{"formula": "Ta₂W₃S₉Se", "sg": "#160", "case": "Vac(W)[0] defect (site 3 of 3), simulation box of 45 atoms", "xc": "optB88-vdW", "density of states N(E) averaged over approximately EF ± 0.4 eV [states/eV per atom]": 0.337}
{"formula": "Mo₆PtAl", "sg": "#115", "xc": "rVV10", "density of states N(E) averaged over approximately EF ± 0.4 eV [states/eV per atom]": 0.766}
{"formula": "Sc₃Pd₂In₄", "sg": "#174", "xc": "LAK", "density of states N(E) averaged over approximately EF ± 0.4 eV [states/eV per atom]": 0.366}
{"formula": "CaMg₂Cu₂", "sg": "#12", "xc": "LDA", "density of states N(E) averaged over approximately EF ± 0.4 eV [states/eV per atom]": 0.436}